[transition-state theory on r²SCAN+rVV10] amorphous SiO2 surface with an OH density of 4.1 nm⁻², reaction [C7H5O2]* + MoCl5 → Cl* + [C7H5O2]MoCl4 at a full inhibitor layer of benzoic acid (bound by PhCOOH + OH* → C7H5O2* + H2O; 3.4 per nm²), 1.45 nm² periodic slab, gas held at 10 Pa (remark: not checked against measurements; one patch of a glass that a learned potential made; the slab has a lower form; with estimated vibrations): Arrhenius activation energy of the reaction from the adsorbed state (400 °C) = 2.15 eV, log10 of the prefactor of the reaction from the adsorbed state in s⁻¹ (400 °C) = 12.2, log10 of the rate constant of the reaction from the adsorbed state in s⁻¹ (400 °C) = -3.9, log10 of the reverse rate constant in s⁻¹ (400 °C) = -5.9, Arrhenius activation energy of desorption of the gaseous product (400 °C) = 0.90 eV, log10 of the prefactor of desorption of the gaseous product in s⁻¹ (400 °C) = 18.6
[rev-vdW-DF2//r²SCAN+rVV10] clean W(110) surface, reaction Mo(cht)(CO)3 → Mo(cht)(CO)2* + CO* (Mo(cht)(CO)3 = tricarbonyl(cycloheptatriene)molybdenum) at a full inhibitor layer of butanal (bound by butanal → C4H7O* + ½ H2; 4.0 per nm²), less one molecule per cell,, 1.48 nm² supercell (remark: not checked against measurements; a higher saddle may lie on the way; from a constrained structure, not a true saddle; the inhibitors move aside, over an unknown barrier): transition-state energy (relative to the separated reactants) = -1.94 eV, activation barrier (from the adsorbed state) = 0.60 eV, shift of the transition-state energy by the inhibitor (inhibited less uninhibited surface, each at its best site) = 3.28 eV
[rev-vdW-DF2//r²SCAN+rVV10] Si0.5Ge0.5(100)(2×1) at 1 ML H coverage (one H on each dimer atom), reaction MoO2Cl2 → MoO2Cl2* (in which the surface's Ge-Si bond parts), 1.22 nm² supercell (remark: not checked against measurements; a structure isn't fully relaxed; one random arrangement of the alloy): reaction energy (from the separated reactants to the adsorbed products, with the surface annealed) = -0.94 eV
[transition-state theory on r²SCAN+rVV10] amorphous Si3N4 with 4.3×10¹⁴ cm⁻² NH2 and 4.3×10¹⁴ cm⁻² NH, reaction N-H* + Ir(MeCp)(chd) → N-Ir(chd)* + MeCpH (Ir(MeCp)(chd) = (1,3-cyclohexadiene)(methylcyclopentadienyl)iridium), 1.16 nm² periodic slab, gas held at 10 Pa (remark: this method missed its lab check on sticking probabilities; a higher saddle may lie on the way; its edge-sharing tetrahedra may be unusually reactive; one patch of a glass that a learned potential made; the slab has a lower form): Arrhenius activation energy of the reaction from the adsorbed state (250 °C) = 1.73 eV, log10 of the prefactor of the reaction from the adsorbed state in s⁻¹ (250 °C) = 12.0, log10 of the rate constant of the reaction from the adsorbed state in s⁻¹ (250 °C) = -4.7, log10 of the reaction probability per collision (250 °C) = -14.8
[transition-state theory on optB88-vdW//r²SCAN+rVV10] bare Ru(0001), bis(ethylcyclopentadienyl)ruthenium adsorbed on a full inhibitor layer of (dimethylamino)dimethyl(octyl)silane (bound by SiMe2(nOct)(NMe2) → SiC12H28N* + ½ H2; 1.9 per nm²), 1.57 nm² cell (remark: not checked against measurements; the inhibitors move aside, over an unknown barrier; with estimated vibrations): Arrhenius activation energy of molecular desorption (250 °C) = 1.35 eV, log10 of the rate constant of molecular desorption in s⁻¹ (150 °C) = 2.1, log10 of the rate constant of molecular desorption in s⁻¹ (250 °C) = 5.2, log10 of the rate constant of molecular desorption in s⁻¹ (350 °C) = 7.3
[transition-state theory on optB88-vdW//r²SCAN+rVV10] amorphous HfO2 surface with 6.7 F atoms per nm², reaction [C4H9S]* + Ru(tmm)(CO)3 → [C4H9S]Ru(tmm)(CO)2* + CO (Ru(tmm)(CO)3 = tricarbonyl(trimethylenemethane)ruthenium) at a full inhibitor layer of butanethiol (bound by BuSH + F* → C4H9S* + HF; 4.2 per nm²), less one molecule per cell,, 1.19 nm² periodic slab, gas held at 10 Pa (remark: not checked against measurements; an unconfirmed saddle; one patch of a glass that a learned potential made; the slab has a lower form; with estimated vibrations): log10 of the rate constant of the reaction from the adsorbed state in s⁻¹ (250 °C) = -5.3
[rev-vdW-DF2//r²SCAN+rVV10] wurtzite CoO(0001) with 5.7 bridging OH per nm² (a model of cobalt's native oxide), reaction C2H5O* → C2H4O + H* at a full inhibitor layer of ethanol (bound by EtOH + OH* → C2H5O* + H2O; 5.7 per nm²), 1.40 nm² cell (remark: r2SCAN+rVV10 missed its lab check on layers' densities and losses; this method nearly closes the oxide's gap): reaction energy (to the adsorbed products) = 1.01 eV, reaction energy (to the separated products) = 1.66 eV, desorption energy of the gaseous product = 0.65 eV
[r²SCAN+rVV10] bare c-TaN(100) (distorted), (cyclopentadienyl)trimethoxohafnium adsorbed, 1.54 nm² supercell (remark: not checked against measurements; a structure isn't fully relaxed; the ideal slab's distortion is peculiar to this cell): molecular adsorption energy (negative if bound) = -4.58 eV